Computed values

DFT (PBEsol) run on zirconium monotelluride, thin (110)-oriented layer, thickness ~10 Å, Se replacing the outermost Te atoms finished: calculated Eg = 0.0 eV
HISS run on strontium dioxide (C2/c, no. 15), (010) facet, film thickness 7.6 Å finished: calculated Eg = 4.2 eV
GFN1-xTB (tight binding) run on CoRu8 (C2/m) finished: V/N = 14 Å³/atom
DFT (PBEsol) run on UCuC2 (P4/nmm, no. 129), (100) facet, film thickness 3.5 Å finished: near-Fermi-level density of states (DOS, window half-width ≈ 0.2 eV) = 1.380 states/eV per atom, spin polarization around the Fermi energy = 49.99 %, maximum spin magnetic moment on a single atom = 1.040 μ_B
PET-OMAD-S (machine-learned potential) run on Ba2Pt3 (Cmce, no. 64) finished: isotropic shear modulus μ (Hill approximation) = 28.28 GPa, Young's modulus (Voigt–Reuss–Hill average) = 75.67 GPa, ν (Hill average) = 0.338, longitudinal acoustic velocity (polycrystalline average) = 3.148 km s⁻¹, polycrystalline transverse sound velocity = 1.558 km s⁻¹, Debye temperature derived from elastic moduli = 179.2 K
r2SCAN meta-GGA run on Pd4Cu3Ga2, thin (10-10)-oriented layer, ca. 7 Å thick, in the ordered crystal's own setting, outermost Cu sites occupied by Ag finished: E_vac − EF = 4.4 eV
r2SCAN meta-GGA run on BaMg (Pmma, no. 51) finished: V/N = 42 Å³/atom
DFT (PBEsol) run on ordered Hf0.5Zr0.25Ti0.25N (P4mm, no. 99), C at the N position (next to 1 Hf, 1 Ti and 4 Zr), 1 out of 16 finished: near-Fermi-level density of states (DOS, window half-width ≈ 0.4 eV) = 0.345 states/eV per atom
HSE06 hybrid DFT run on SrCaAg2 (Pmma) finished: near-Fermi-level density of states (DOS, window half-width ≈ 0.4 eV) = 0.475 states/eV per atom
optB88-vdW run on ordered Hf0.5Zr0.5SeTe (P3m1, no. 156) (remark: doubtful) finished: near-Fermi-level density of states (DOS, window half-width ≈ 0.4 eV) = 0.285 states/eV per atom
HSE06 hybrid DFT run on FeCoNi2 (P-3m1, no. 164) finished: near-Fermi-level density of states (DOS, window half-width ≈ 0.2 eV) = 0.485 states/eV per atom, spin polarization around the Fermi energy = -57.57 %
DFT (PBEsol) run on NbCrB2 (Pm) finished: calculated Eg = 0.0 eV